{"compound": "Si₃Y₄Zn", "space_group": "No. 25", "system": "Mgᵢ", "method": "r2SCAN", "remark": "with one Zn atom pushed out of its site", "voltage for one added Mg atom [V]": -1.05, "volume that one added Mg atom takes up [Å³]": 23.0}
{"compound": "Cd₇Te₈Zn", "space_group": "No. 216", "system": "Mgᵢ", "method": "r2SCAN+rVV10", "remark": "with one Cd atom pushed out of its site", "voltage for one added Mg atom [V]": -0.42, "volume that one added Mg atom takes up [Å³]": 19.0}
{"compound": "weberite-type La₃O₇Ta", "system": "Mgᵢ", "method": "r2SCAN", "voltage for one added Mg atom [V]": -0.64, "volume that one added Mg atom takes up [Å³]": 8.0, "change of the cell's net moment with one Mg atom added [μB]": 2}
{"compound": "BHf₃N₂", "space_group": "No. 71", "system": "Mgᵢ", "method": "r2SCAN", "voltage for one added Mg atom [V]": -3.58, "volume that one added Mg atom takes up [Å³]": 22.0, "change of the cell's net moment with one Mg atom added [μB]": 0.00}
{"compound": "MnP-type IrSi", "space_group": "Pnma", "system": "interstitial Mg", "method": "r2SCAN", "voltage for one added Mg atom [V]": -0.90, "volume that one added Mg atom takes up [Å³]": 22.2, "change of the cell's net moment with one Mg atom added [μB]": 0.00}
{"compound": "CuGa5O8", "space_group": "F-43m", "system": "interstitial Mg", "method": "r2SCAN", "remark": "with one Ga atom pushed out of its site", "voltage for one added Mg atom [V]": -0.12, "volume that one added Mg atom takes up [Å³]": 20.4}
{"compound": "BMg₂Pt₆", "space_group": "No. 123", "system": "Mgᵢ", "method": "r2SCAN", "remark": "with one Pt atom pushed out of its site", "voltage for one added Mg atom [V]": -0.52, "volume that one added Mg atom takes up [Å³]": 22.8}
{"compound": "inverse spinel O₄SnZn₂", "space_group": "No. 74", "system": "Mgᵢ", "method": "r2SCAN", "remark": "with one Zn atom pushed out of its site, may include the filling of a band", "voltage for one added Mg atom [V]": 0.30}
{"compound": "IrB", "space_group": "P-6m2", "system": "interstitial Mg", "method": "r2SCAN", "voltage for one added Mg atom [V]": -0.72, "volume that one added Mg atom takes up [Å³]": 23.0, "change of the cell's net moment with one Mg atom added [μB]": 0.00}
{"compound": "GeS₄Si", "space_group": "No. 82", "system": "Mgᵢ", "method": "r2SCAN", "voltage for one added Mg atom [V]": 0.28, "volume that one added Mg atom takes up [Å³]": 29.0, "change of the cell's net moment with one Mg atom added [μB]": 0.00}